SiGeO4 in I41md by rigid-ion Morse (force field) -> ΔH_mix relative to SiO2 (P42/mnm) and GeO2 (P42/mnm) 17.89 meV/atom
Ge3O8Si in Immm by SevenNet-0 (machine-learned potential) -> ΔH_mix relative to SiO2 (P42/mnm) and GeO2 (P42/mnm) 21.21 meV/atom